Calculations on Ta4Te3S5 (Pm) with rev-vdW-DF2 (remark: doubtful: the reference from which the result counts may be unsound) yield an energy of mixing from TaS2 and TaTe2 in the R3m structure of 5.471 meV/atom.